Calculated properties

* Ru(dmpd)2 adsorbed on Ru(0001) precovered with 10.1 H per nm², 1.59 nm² cell, dmpd: 2,4-dimethylpentadienyl: optB88-vdW//rev-vdW-DF2 (remark: the same calculation in rev-vdW-DF2 missed its lab check on clean surfaces; the search may have missed a lower arrangement of the layer) E_ads (negative if bound) -1.17 eV, shift in adsorption energy vs. the clean surface (positive if weaker) 0.25 eV
* amorphous mixed oxide of indium, gallium and zinc in the atomic proportions 3:1:1, Zn atom (bonded to 5 O at 1.98 to 2.13 Å), non-defective cell, melt-quench realization 8: r2SCAN with semicore states (remark: such values missed their lab check; a learned potential made the glass) ⁶⁷Zn quadrupolar coupling constant C_Q 6.8 MHz
* reaction 1/3 [CuCl]3(g) + 1/2 H2(g) → Cu(s) + HCl(g): r2SCAN+rVV10//rev-vdW-DF2 (remark: this method missed its lab check, putting depositions too far uphill) reaction energy (electronic) -0.34 eV, Gibbs free energy change at 200 °C for gaseous reactants and products each at 1 bar -0.40 eV, Gibbs free energy change at 300 °C for gaseous reactants and products each at 1 bar -0.42 eV, Gibbs free energy change at 400 °C for gaseous reactants and products each at 1 bar -0.43 eV
* silicon carbodiimide nitride (Aea2), Cr interstitial (Crᵢ): r2SCAN meta-GGA (remark: a lower state may be missing) m_loc(Cr), q = -3, PAW-sphere projection 2.31 μ_B, m_loc(Cr), q = -4, PAW-sphere projection 1.92 μ_B
* interstitial O near the interface of HfSiO4 on Si(001), 0.8 Å into the Si from interface 2, the lower (001) face of Si against HfSiO4, bonded to 2 Si at charge 0, bonded to 1 Hf + 1 Si at charge -2: TASK (remark: one site in one model; includes a wider rearrangement of the stack; the defect moves or rebonds away from this site; its depth differs with its charge; the same calculation in HSE06 missed its lab check) 0/-2 trap level above the silicon valence band edge 0.95 eV
* amorphous mixed oxide of indium, gallium and zinc in the atomic proportions 5:1:3, O atom (bonded to 3 In and 1 Zn at 2.04 to 2.50 Å), non-defective cell, melt-quench realization 5: r2SCAN with semicore states (remark: such values missed their lab check; a learned potential made the glass) ¹⁷O quadrupole coupling constant (C_Q) 3.66 MHz
* amorphous indium-gallium oxide (2:1 In:Ga), O atom (bonded to 3 In; 3.01 Å from the defect) at an O vacancy with one H 2.6 Å away (charge -1; as H on metal; the missing O was bonded to 3 In and 1 Ga; the metals nearest to the vacant site are In at 1.7 Å, Ga at 2.2 Å, In at 2.2 Å, Ga at 2.5 Å and Ga at 3.5 Å): LAK on r2SCAN geometries (remark: such values missed their lab check; a learned potential made the glass; metals trap two of the electrons, and in HSE06 such forms are almost never as stable as charge +1) ¹⁷O quadrupole coupling constant (C_Q) 3.29 MHz
* pristine (010) facet of β-phase Ga₂O₃, surface O atom (bonded to N of the adsorbate; 2.0 Å above the adsorbate-free surface's top heavy atom) beside reacted NF3 (split into NO (with O from the slab, with no bond to the surface) and 3 × F (on Ga)), adsorbate coverage of 0.73 per nm²: r2SCAN on r2SCAN+rVV10 geometries (remark: the surface is metastable, as it has a lower form; other products may be lower; less sure, as electrons probably drifted into a level that the hole pulls down) Bader atomic charge q(O) in the core-hole final state, hole charge counted -0.43 e
* monoclinic HfO2 (P21/c), Ca on Hf's site next to N on O's site, charge 0, spin 1/2, on the O site with 3 Hf at a mean 2.08 Å, about C1 symmetry, nucleus: O with 4 Hf at 2.15 to 2.27 Å, 3.6 Å from the atom with the most spin: DD-PBE0 on HSE06 geometries Fermi contact hyperfine coupling a_iso of ¹⁷O -2.73 MHz, ¹⁷O anisotropic hfi parameter (A∥ − a)/2 -0.93 MHz, ¹⁷O quadrupole coupling constant -0.84 MHz, N↑ − N↓ in the atom's Voronoi cell 0.005 electrons
* the aqueous cleavage of the Si-O bond of SiF3-OTi(OH)3 (a cluster model of a silicate of Ti) by H3PO4, 3 further explicit waters, etchant at 1 mol/L, associative path: ωB97M-V/SMD//B3LYP-D4 (remark: this method missed its lab check; the change with temperature is unreliable; the vibrations don't confirm a saddle; the metal has fewer neighbors than in many solids, so may react far more easily than its film; the metal may hold too few waters; forms with a further bridge, which can be much lower, were left out) ΔG‡ at 80 °C (maximum rise in G from the reactants or any prior minimum) 47.2 kJ mol⁻¹, log10 of the Eyring rate constant per bond (s⁻¹) at 80 °C and 1 M etchant 5.9, ΔG‡ at 160 °C (maximum rise in G from the reactants or any prior minimum) 63.8 kJ mol⁻¹, log10 of the Eyring rate constant per bond (s⁻¹) at 160 °C and 1 M etchant 5.3
* an O vacancy near the interface of Al2SiO5 on GaN(0001), 4.0 Å into the amorphous Al2SiO5 from interface 1, the Ga face, (0001), of GaN against Al2SiO5, at a site bonded to 2 Al + 1 Si: HSE06 hybrid DFT (remark: one site in one model; one charge is only metastable; a nearby site is lower; a lower state of another sort isn't counted; includes a wider rearrangement of the stack; a lower structure may be missing; this method missed its lab check) defect transition level (+2/+1) above E_V of GaN 3.41 eV, conduction band minimum of GaN minus the (+2/+1) charge transition level -0.20 eV, (+2/+1) charge transition level above the a-Al₂SiO₅ VBM 4.26 eV, depth of the (+2/+1) defect level below the conduction band edge of amorphous Al₂SiO₅ 1.46 eV
* MgO (Fm-3m), N on O's site next to interstitial H, charge -1, spin 1/2, about Cs symmetry, nucleus: Mg with 1 H at 1.88 Å and 6 O at 2.08 to 2.19 Å, 1.88 Å from the atom with the most spin, mean of 2 alike: PBEsol on HSE06 geometries (remark: this charge is never the stable one; the isotropic part lacks core polarization) ²⁵Mg isotropic hyperfine coupling constant 0.76 MHz, b(²⁵Mg) = (A∥ − a)/2 -0.62 MHz
* clean GaN(11-20), neutral Ca atom on Ga's site, 1.14 nm² cell: HSE06-D3(BJ)//r2SCAN+rVV10 (remark: r2SCAN+rVV10 missed its lab check) energy change on moving the solute from the fifth to the second atomic layer (negative if favourable) -0.65 eV, energy of segregation to atomic layer 3 from atomic layer 5 (negative values favor segregation) -0.27 eV, E_seg, L5 → L4 (negative if favorable) -0.28 eV
* gaseous CH2=NH, name: methanimine: binary-encounter-Bethe (BEB) theory on G0W0 levels//ωB97X-D3(BJ) (remark: not checked against measurements) total electron-impact ionization cross section at 100 eV 4.79 Å², total electron-impact ionization cross section at 200 eV 3.87 Å², total electron-impact ionization cross section at 500 eV 2.30 Å², total electron-impact ionization cross section at 1000 eV 1.40 Å²
* diamond cubic silicon, Al–Ga complex (Al_Si–Ga_Si), μ_tot(q = 0) = 0 μB, μ_tot(q = -1) = 1 μB: DD-r2SCAN (remark: such values missed their lab check) 0 K emission peak width (FWHM) for capture of a CBM electron by the 0 charge state 0.20 eV, luminescence band width at 0 K for capture of a hole by the defect with charge -1 0.12 eV
* Ga–O bond cleavage in Ga(OH)₂(H₂O)-OGa(OH)₂(H₂O) (a cluster model of Ga₂O₃) by F⁻ in aqueous solution, 1 M etchant, 3 more waters treated explicitly, bond from the metal to the incoming group forms first: B3LYP-D4/C-PCM (remark: this method missed its lab check; the metal has fewer neighbors than in many solids, so may react far more easily than its film; the metal may hold too few waters; ωB97M-V's barriers on metals are below measured ones; forms with a further bridge, which can be much lower, were left out) free-energy increase ΔG at 25 °C between the two states identified by ωB97M-V as setting the barrier 27.7 kJ mol⁻¹
* Sn(HPO₄)(OH)₃(H₂O)₂⁻ (aq), octahedral, singlet, ligand bound by 1 phosphoryl O, protonated at phosphoryl O; ligand, in any protonation state: phosphate: ωB97M-V/SMD//B3LYP-D4 with no outer waters Wiberg index for Sn bonding to the phosphoryl O of the ligand 0.47, minimum Sn–OH Wiberg bond order 0.60, highest WBI among the Sn–OH bonds 0.61, Wiberg bond index for Sn–O(aqua) 0.30
* zinc-blende AlAs (F-43m), C on As's site, charge -1, Td symmetry, local vibrational mode: the highest of 4, 3-fold degenerate: r2SCAN meta-GGA fraction of the mode's kinetic energy localized on the defect's C atom 0.83, fraction of the mode's kinetic energy on an Al atom 2.03 Å from the defect's C (largest fraction among 4 such atoms) 0.04, proportion of the vibrational mode's kinetic energy carried by an Al neighbour 2.03 Å away from the C of the defect (2nd greatest share of 4 such neighbours) 0.04, mode kinetic energy fraction on Al at 2.03 Å from the defect C atom (3rd highest value among 4 such neighbors) 0.04, proportion of the mode's vibrational kinetic energy localized on one Al neighbor 2.03 Å from the C of the defect (4th highest of 4 such neighbors) 0.04
* beta-Si3N4 (P63/m), B on Si's site next to Si on N's site, on the N site with 3 Si neighbours at a mean 1.73 Å, net spin 0 μB at charge +2 and 1 μB at charge +1: HSE06 + one-dimensional multiphonon theory (remark: depends on where the coupling is taken; such values missed their lab check badly, and real capture can be far faster) direct MPE hole capture cross section at room temperature (initial charge +1) 1.1e-19 cm², direct MPE hole capture cross section at 150 K (initial charge +1) 7.3e-21 cm², direct MPE hole capture cross section at 450 K (initial charge +1) 3.6e-19 cm², hole capture coefficient C_p at room temperature by direct multiphonon capture, initial charge state +1 1.2e-12 cm³/s, E_a(σ_p) near 300 K, q = +1 before capture 0.09 eV
* 2H-aluminum nitride, Be–Sc complex (Be_Al–Sc_Al), charge -1, atom: N with 1 Be at 1.78 Å, 2 Al at 1.84 Å and 1 Sc at 2.01 Å, 1.8 Å from the defect: r2SCAN meta-GGA ground-state Bader charge of N -2.23 e, defect-induced change in the Bader charge on nitrogen 0.17 e
* interstitial C at the (114)[1-10] symmetric tilt grain boundary in C11b WSi₂, A = 0.82 nm² per solute: r2SCAN meta-GGA (remark: not checked against measurements) Rice-Wang change in work of separation per solute atom, solute left in its as-cleaved position (negative if embrittling) -1.53 eV, change in ideal work of separation per area, solute remaining where cleavage leaves it -0.30 J/m^2, ΔE_seg,FS of an interstitial solute from bulk WSi₂, no solute repositioning after cleavage (negative if bound) -4.47 eV
* gaseous GaH(NMe3), name: hydrido(trimethylamine)gallium: G0W0@ωB97X-D3(BJ)//ωB97X-D3(BJ) (remark: not checked against measurements) E_B of occupied level 14 (numbered from the HOMO, degenerate levels grouped) 29.4 eV
* reaction Ru(chd)(CO)2* → Ru(CO)2* + chd* on Al/Ru-terminated RuAl(110), chd: 1,3-cyclohexadiene: optB88-vdW//rev-vdW-DF2 (remark: the same calculation in rev-vdW-DF2 missed its lab check; DFT didn't follow the whole path) transition-state energy relative to the adsorbed reactant 1.16 eV
* 4H-silicon carbide (P6₃mc), Ti–C complex (Ti_Si–Cᵢ), 4H polytype, charge +1, spin 1/2, on the quasi-cubic site of Si, about Cs symmetry, nucleus: Ti with 6 C at 1.98 to 2.59 Å, part of the defect, 2.31 Å from the atom with the most spin: PBEsol on HSE06 geometries (remark: transition-metal guests' couplings missed their lab check; this charge is never the stable one; the orbital term is left out, and may be large) dipolar hyperfine constant T for ⁴⁷Ti (A∥ = a_iso + 2T) 4.15 MHz
* bare TiN(100), C atom (in C3H9Si; bonded to 3 H and Si; one of 3 alike) of the adsorbed product of the step SiMe3(NHSiMe3) → SiMe3* + NHSiMe3*, coverage 0.86 per nm²: r2SCAN on r2SCAN+rVV10 geometries (remark: the program warned about the relaxation's electronic state; the product may have lower forms; the hole is probably overscreened in this small cell) Bader atomic charge q(C) in the core-hole final state, hole charge counted -1.46 e, gain in QTAIM electron population of the adsorbate due to the core hole (exaggerates the charge transfer) 0.51
* CH₃OH(ads) → CH₃O(ads) + H(ads) on Ir(211) at a F precoverage of 12.8 nm⁻², surface cell area 1.09 nm²: harmonic transition-state theory on r2SCAN+rVV10//rev-vdW-DF2 (remark: the same calculation in rev-vdW-DF2 missed its lab check on clean surfaces' barriers; the barrier may be far too high, as the path may not begin at the reactant's lowest pose) log10 of the rate constant of the forward reaction in s⁻¹ at 200 °C -1.6, log10 of the rate constant of the forward reaction in s⁻¹ at 300 °C 1.0, log10 of the rate constant of the forward reaction in s⁻¹ at 400 °C 2.7
* initially clean Al(110) surface with O at a coverage of 13.3 × 10¹⁴ cm⁻², recoil ejection of O from the surface, single trajectory, topmost O bonded to 2 Al atoms of the slab and given 10.72 eV of kinetic energy along the outward normal, 0.90 nm² supercell, T = 0 K: r2SCAN molecular dynamics sphere-integrated magnetic moment on the O after 4.86 fs 0.00 μ_B, sphere-integrated magnetic moment on the O after 10.49 fs 0.00 μ_B, sphere-integrated magnetic moment on the O after 16.59 fs 0.00 μ_B, sphere-integrated magnetic moment on the O after 26.66 fs 1.16 μ_B, sphere-integrated magnetic moment on the O after 39.33 fs 1.19 μ_B, sphere-integrated magnetic moment on the O after 54.89 fs 1.29 μ_B
* HF-modified H:Si₀.₅Ge₀.₅(100)-(2×1) (2.4 added HF/nm², originally one H per dimer atom), recoil ejection of F from the surface, kick along the outward normal to the F atom, which has 1 F-Si bond to the surface and is outermost, 1.22 nm² cell at 0 K, one trajectory after a recoil of 5.374 eV, the departing fragment being the kicked atoms with any ligands that hung on them, less any that have broken away: r2SCAN molecular dynamics (remark: may be off, as the trajectory didn't conserve energy well) maximum force holding the departing fragment back 4.36 eV/Å, Δz of the departing fragment at the maximum restoring force 1.52 Å
* outward diffusion of H at the Si-terminated TaSi2(10-12) surface, the most weakly bound atom of an adsorbed layer of 9.8 H atoms/nm² (10 per cell), with the others left on the surface, from its most stable site 2.15 to 4.3 Å deep to that up to 2.15 Å deep: RPBE on rescaled rev-vdW-DF2 geometries (remark: not checked against measurements; the saddle leads to a state with another adatom moved; not the effective barrier, as the route passes a lower minimum that would trap the atom) saddle-point energy relative to the initial site, ZPE not included 0.56 eV
* amorphous indium-gallium oxide (1:2 In:Ga), Ga atom (bonded to 4 O; to 5 O without the defect; 2.11 Å from the defect) at an O vacancy (charge +2; the missing O was bonded to 3 Ga; nearest metals Ga at 1.8 Å, Ga at 2.1 Å, Ga at 2.8 Å, In at 3.1 Å and Ga at 3.5 Å): LAK on r2SCAN geometries (remark: such values missed their lab check; a learned potential made the glass) quadrupole interaction constant C_Q of the ⁷¹Ga nucleus -21.8 MHz
* niobium disilicide (P6₂22), free-standing 0.43 nm thick (10-11) film, 11-layer slab, Si-terminated on both sides, outermost Si–Si interlayer spacing 0.67 Å before relaxation: r2SCAN meta-GGA (remark: not checked against measurements; the relaxation wasn't fully converged; magnetic here, unlike the bulk, perhaps spuriously) formation energy per atom relative to the bulk compound at 0 K (chemical potential of excess atoms taken from silicon in the diamond structure) 0.846 eV per atom, 0 K surface excess energy per nominal area with a diamond-cubic silicon reservoir for off-stoichiometric atoms 1.99 J/m^2
* wurtzite gallium nitride, As–Ca complex (As_N–Ca_Ga), charge 0, spin 1/2, about C3v symmetry, nucleus: Ga with 4 N at 1.96 to 1.97 Å, 3.12 Å from the atom with the most spin: PBEsol on HSE06 geometries ⁶⁹Ga quadrupole coupling constant 1.13 MHz, N↑ − N↓ in the atom's Voronoi cell 0.004 electrons